Co3Au3HgSn4 [C2/m] | DFT (r2SCAN) (remark: the magnetic order is undecided) | total magnetic moment per atom: 0.00 Bohr magnetons per atom